Simulation summary

crystal  symmetry  case  theory  DOS near E_F (about ±0.2 eV) [states/eV per atom]  strain energy per atom [meV/atom]  uniaxial stress (tension positive) [GPa]
LiFeP  P4/nmm, no. 129  +1.5% strain applied along the [001] axis  DFT (r2SCAN)  0.486  0.969  1.489